First-principles data

H-terminated Si(110) (one H per top-layer Si atom), O atom (in C5H9O2; bonded to H and C; donating an H bond to O) of reacted acetylacetone (enol) (turned into C5H9O2 (with H from the slab, on Si)), surface coverage 0.80 nm⁻² by r2SCAN ΔSCF on r2SCAN+rVV10 geometries (remark: not checked against measurements; other products may be lower) => core-level O 1s binding-energy shift (relative to O bonded to H and C in gaseous Hacac) -0.92 eV, initial-state part of the O 1s shift (relative to O bonded to H and C in gaseous Hacac) 0.24 eV, final-state (screening) part of the O 1s shift (relative to O bonded to H and C in gaseous Hacac) -1.16 eV
gaseous InH2(NH3), name: amminedihydridoindium by binary-encounter-Bethe (BEB) theory on Hartree-Fock orbitals with an ωB97M-V threshold (remark: not checked against measurements) => electron-impact ionization rate coefficient (Maxwellian electrons, kT = 2 eV) 1.2e-15 m³/s, electron-impact ionization rate coefficient (Maxwellian electrons, kT = 3 eV) 5.2e-15 m³/s, electron-impact ionization rate coefficient (Maxwellian electrons, kT = 5 eV) 2.1e-14 m³/s, electron-impact ionization rate coefficient (Maxwellian electrons, kT = 10 eV) 7.7e-14 m³/s
Si (Fd-3m) with Al on 0.781% of the Si sites (3.9×10²⁰ cm⁻³), periodic array of neutral dopants, at the undoped r2SCAN lattice, no spin-orbit coupling by LAK on r2SCAN geometries (remark: not checked against measurements) => Fermi level below the valence band edge 0.154 eV, Fermi level below the conduction band edge 1.229 eV
product complex of the gas-phase ligand exchange TaF5 + Al(N(CH3)2)3 → Ta(N(CH3)2)F4 + Al(N(CH3)2)2F, singlet spin state by PW6B95-D3(BJ)//ωB97X-D3(BJ) (remark: not checked against measurements) => enthalpy at 298 K relative to the separated reactants -246.0 kJ/mol
IrF₆(a) → IrF₅(a) + F(a) on the Ir(211) facet by RPBE//rev-vdW-DF2 => activation barrier from the adsorbed reactant 0.03 eV, energy of the transition state relative to the gas-phase reactant -1.72 eV
Si0.5Ge0.5(100)-(2×1), with one H on each dimer atom, etch step (*Ge)(*Si)SiF2 + HF(g) + H2O(g) → (*Si)SiF3 + *GeH + H2O(g) (HF breaking the Si-Ge back bond, with H2O as the proton's relay; once the site has reacted with 1 HF), at a site where one Si atom starts bonded to F at 1.60, F at 1.60, Si at 2.35, Ge at 2.38 Å, 1.22 nm² cell by ωB97M-V//r2SCAN+rVV10 with a CCSD(T) cluster correction (remark: r2SCAN+rVV10 missed its lab check on barriers; a lower path may exist; one random arrangement of the alloy) => activation barrier (from the adsorbed state) 1.38 eV, transition-state energy (relative to the separated reactants) 0.67 eV, reverse barrier (from the adsorbed products) 1.79 eV
low-density a-InGaZnO₄ model with ρ = 5.24 g·cm⁻³, O atom (neighbours Ga at 1.91 Å (which has 4 O), Zn at 1.92 Å (4 O), Ga at 1.94 Å (4 O), Zn at 2.43 Å (4 O); 2.71 Å from the defect) at an O vacancy (charge +2; the missing O was bonded to 2 In and 2 Zn; nearest metals In at 2.0 Å, Zn at 2.2 Å, Zn at 2.3 Å, Ga at 3.4 Å and Ga at 3.8 Å) by DFT (r2SCAN) (remark: not checked against measurements; a learned potential made the glass; includes a lasting rearrangement of the glass; without the cell's charged background, about 0.2 eV higher per unit of positive charge; with the core hole its sign may differ) => initial-state O 1s binding-energy shift (relative to its element's mean in the defect-free film) 0.82 eV, initial-state O 1s binding-energy shift (relative to the same atom without the defect) 0.70 eV
adsorbed CCC on Al-terminated θ-CuAl₂(001) by rev-vdW-DF2 (remark: this method missed its lab check; the surface itself rearranges) => formation energy (against CH4(g) and H2(g)) 5.52 eV
Br adsorbed on clean RuAl(110), coverage 16.0 nm⁻², 1.00 nm² surface cell by r2SCAN+rVV10 (remark: a rebuilt layer, which a real surface needn't reach; r2SCAN+rVV10's magnetism here may be an artefact) => mean Bader charge before the modification (surface Ru bonded to 2 Br of the added atoms) -1.83 e, mean Bader charge after the modification (surface Ru bonded to 2 Br of the added atoms) -1.24 e, mean length of the intact back bonds to Al before the modification (surface Ru bonded to 2 Br of the added atoms) 2.577 Å, mean length of the intact back bonds to Al after the modification (surface Ru bonded to 2 Br of the added atoms) 2.586 Å
adsorbate-free anatase TiO₂(101), etch step HBr(g) → Br (on 1 Ti) + H (on 1 O) (HBr splitting its H-Br bond, starting over Ti and O), 1.16 nm² surface cell by r2SCAN+rVV10 (remark: not checked against measurements; no saddle was found; the barrier from the intact adsorbed state is unknown) => activation barrier (from the start of the path) 0.00 eV
zinc-blende InP, Li_In center, spin-polarized, total moment 0 μB at charge state 0 and 1 μB at charge state -1 by HISS (remark: such values missed their lab check) => relaxation energy (charge -1, from the geometry of charge 0) 1.99 eV
Ru(0001) (clean surface), intact adsorbed H2O, surface coverage 0.99 nm⁻² by r2SCAN on r2SCAN+rVV10 geometries => work function with the adsorbate 4.53 eV
MoN (Pnma), Si migration by the vacancy mechanism, on Mo's site, paired with a vacancy of Mo, axes b < c < a by DFT (r2SCAN) (remark: not checked against measurements; the perfect host can distort, which makes this less sure; a structure wasn't relaxed in its final electronic state; may not be converged with the cell's size) => solute-vacancy binding energy (positive if they attract) 1.55 eV
H(ads) on bare Ni(111), atomic adsorption, coverage of 1.20 nm⁻² by r2SCAN+rVV10 => shortest bond from adsorbate H to surface Ni 1.69 Å
the gas-phase reaction BiI2 → BiI + I by CCSD(T)//PBE0-D3(BJ) (remark: not checked against measurements; spin-orbit coupling is treated only roughly) => bond dissociation enthalpy at 298 K 151.3 kJ/mol
surface reaction cyclo[C(CH₂CH₃)(SiH)CHCHCHCH](ads) → cyclo[C(CH₂CH₃)(Si)CHCHCHCH](ads) + H(ads) on IrSi(011) (Si termination, b < a < c setting) by rev-vdW-DF2 => Si-H distance in the transition state (breaking bond) 2.22 Å, magnitude of the transition state's imaginary frequency (rigid slab) 313 cm-1, net Bader charge on the adsorbate in the transition state -0.29 e, zero-point correction to the forward barrier -0.05 eV
amorphous In-Ga-Zn oxide (In:Ga:Zn = 3:1:2), In atom (bonded to 6 O at 2.13 to 2.38 Å), defect-free, quenched sample 3 by DFT (r2SCAN) (remark: such values missed their lab check, which had only other elements; a learned potential made the glass) => quadrupole coupling C_Q of ¹¹⁵In -98 MHz, field-gradient asymmetry η 0.85
Rh on Ta's site in amorphous Ta2N, mean over sites by PBEsol on r2SCAN geometries (remark: not checked against measurements; a learned potential made the glass; only 2 sites gave a value; sites were chosen for an easy hop of the host's atom) => barrier to hop into a neighbouring Ta vacancy 0.57 eV
AlH₃Br on the γ-TiAl(110) surface terminated by Al by optB88-vdW//rev-vdW-DF2 (remark: the same calculation in rev-vdW-DF2 missed its lab check; a bond is so stretched that an adsorbate may be little more than its pieces; some starts fell apart, so it may be short-lived) => formation energy (against Al(s), HBr(g) and H2(g)) -2.77 eV
ion-pair production in the gas phase (e + HfCl₃(OSiH₃) → HfCl₃⁺ + SiH₃O⁻ + e) by CCSD(T)//ωB97X-D3(BJ) (remark: not checked against measurements) => thermochemical threshold energy at 0 K 10.72 eV
zinc-blende GaP, O_P-Vac_Ga associate, lowest-energy structure taken separately for each charge by DD-r2SCAN (remark: not checked against measurements) => relaxation volume (charge 0) -20.5 Å³, slope of the formation energy with tensile biaxial strain in the (001) plane (charge 0) 133 meV/%, slope of the formation energy with tensile strain under uniaxial stress along [110] (charge 0, minimum over orientations) 11 meV/%, slope of the formation energy with tensile strain under uniaxial stress along [110] (charge 0, maximum over orientations) 119 meV/%
gaseous Ta(SH)3, name: tris(sulfanyl)tantalum by B2GP-PLYP-D3(BJ)//ωB97X-D3(BJ) (remark: a ground state's spin is unsure; the neutral has a lower form) => electronic energy of the triplet relative to the singlet 0.11 eV
NCH₂CHN(a) → NCHCHN(a) + H(a) on NiAl(110)-Al/Ni by harmonic transition-state theory on RPBE//rev-vdW-DF2 => log10 of the forward rate constant in s⁻¹ (200 °C) 3.7, log10 of the forward rate constant in s⁻¹ (300 °C) 5.4, log10 of the forward rate constant in s⁻¹ (400 °C) 6.5, log10 of the backward rate constant in s⁻¹ (300 °C, per site at unit coverages) 2.8
gas-phase EI fragmentation pathway Si(O)H(OH) + e⁻ → SiH(OH) + O⁺ + 2e⁻ by r2SCAN-D4//ωB97X-D3(BJ) (remark: not checked against measurements) => thermochemical threshold energy at 0 K 20.14 eV
amorphous hydrogenated silicon carbonitride (a-SiCN:H) containing 39 at.% hydrogen (Si₃₆N₂₂C₂₈H₅₄ model), reaction Si-N + CH3OH → Si-OCH3 + H-N of one molecule with one Si-N bond, at one 1.72 Å bond picked as typical, with the attacked Si bonded to 2 N and 2 C, and the leaving N to 3 Si at angles of 113° and 121° to the bond, in the product by r2SCAN+rVV10 (remark: the glass is a bond-switching model; the attacked bond doesn't fully break) => distance from the attacked Si to the leaving N 1.92 Å, distance from the attacked Si to the molecule's O 1.77 Å, distance from the molecule's O to the transferred H 2.25 Å, distance from the leaving N to the transferred H 1.03 Å
gallium zinc oxide (amorphous, 1 Ga per 1 Zn), Ga atom (neighbours O at 1.81, 1.85, 1.91 and 1.94 Å; nearest metal Ga at 2.87 Å; 3.19 Å from the defect) at interstitial H (charge 0; as H on metal; nearest metals Zn at 1.8 Å, Zn at 1.9 Å, Ga at 2.5 Å, Ga at 3.2 Å and Zn at 3.5 Å) by LAK on r2SCAN geometries (remark: a learned potential made the glass; the structure isn't a minimum in HSE06; the isotropic part lacks core polarization; this form is never the stable one in HSE06) => isotropic ⁶⁹Ga hyperfine coupling -31.5 MHz, principal ⁶⁹Ga hyperfine value (smallest in size) -30.0 MHz, principal ⁶⁹Ga hyperfine value (middle in size) -31.8 MHz, principal ⁶⁹Ga hyperfine value (largest in size) -32.6 MHz
transition state for the oxidative addition reaction Ru(CH₂CHCHCH₂)(CO)₂ + SiH₂Cl₂ → RuH(CH₂CHCHCH₂)(SiHCl₂)(CO)₂ in the gas phase, spin multiplicity 1, reaction step 2/2 by ωB97X-D3(BJ) => magnitude of the imaginary frequency 375 cm-1, C-Si distance (additional bond between the two reactants) 2.68 Å, C-Si Mayer bond order (additional bond between the two reactants) 0.23, total Hirshfeld charge on the first reactant's atoms 0.22 e
Mo (Im-3m), under a constant hydrostatic pressure of 4 GPa, in shear on (112) along [-1-11], other stresses relaxed, stress and strain counted from the hydrostatic state by DFT (r2SCAN) (remark: not checked against measurements) => ideal shear strength (first peak of the true stress) 17.1 GPa, engineering shear strain at the peak stress 17.5 %
gaseous c-C4H2F6, name: 1,1,2,2,3,3-hexafluorocyclobutane by PBE0-D3(BJ)//ωB97X-D3(BJ) (remark: not checked against measurements) => adiabatic ionization energy (the cation is rearranged) 10.53 eV
gaseous Ru(allyl)(CO)⁺, singlet, cation of: (allyl)(carbonyl)ruthenium by r2SCAN-D4//ωB97X-D3(BJ) => electronic energy of the triplet relative to the singlet 0.41 eV
Rh at an W site in a-WN, averaged over the different sites by PBEsol on r2SCAN geometries (remark: not checked against measurements; a learned potential made the glass) => substitution energy (against bulk Rh and bulk W) 1.05 eV
methylated amorphous SiO₂ with 2.8 × 10¹⁴ Si-CH₃/cm² and 1.4 × 10¹⁴ OH/cm² (SiOCH model), inhibitor layer of (3-aminopropyl)triethoxysilane (bound by APTES + H* → SiC7H18NO2* + C2H6O), 1.45 nm² supercell by rev-vdW-DF2//r2SCAN+rVV10 (remark: r2SCAN+rVV10 missed its lab check on layers' densities and losses; another form might fill its gaps; one patch of a glass that a learned potential made; the slab may have a lower form; this layer may not form) => reaction energy per added molecule (from 0 to 0.7 per nm²) -0.88 eV, reaction energy per added molecule (from 0.7 to 1.4 per nm²) 0.42 eV